We ran optB88-vdW//rev-vdW-DF2 on the reaction 4 Zn(C2H5)2(g) + MoCl4(g) → Mo(s) + 4 Zn(C2H5)Cl(g) + 4 C2H4(g) + 2 H2(g) (remark: this method missed its lab check, putting depositions too far uphill) and found that its electronic reaction energy is 0.01 eV, its reaction free energy with each gas at 1 bar (200 °C) is -3.68 eV, its reaction free energy with each gas at 1 bar (300 °C) is -4.34 eV and its reaction free energy with each gas at 1 bar (400 °C) is -4.98 eV.
We ran RPBE//rev-vdW-DF2 on the reaction Ru(dmpd)2(g) + 7 N2H4(g) → Ru(s) + 14 HCN(g) + 18 H2(g) (dmpd: 2,4-dimethylpentadienyl) (remark: this method missed its lab check, putting depositions too far uphill) and found that its electronic reaction energy is 14.49 eV, its reaction free energy with each gas at 1 bar (200 °C) is -6.40 eV, its reaction free energy with each gas at 1 bar (300 °C) is -9.75 eV and its reaction free energy with each gas at 1 bar (400 °C) is -13.15 eV.
We ran rev-vdW-DF2 on the reaction Rh(CH2CHCHCH2)Cp(g) + 9 O2(g) → Rh(s) + 9 CO2(g) + 11/2 H2(g) (remark: this method missed its lab check, putting depositions too far uphill) and found that its electronic reaction energy is -36.70 eV, its reaction free energy with each gas at 1 bar (200 °C) is -39.66 eV, its reaction free energy with each gas at 1 bar (300 °C) is -40.13 eV and its reaction free energy with each gas at 1 bar (400 °C) is -40.63 eV.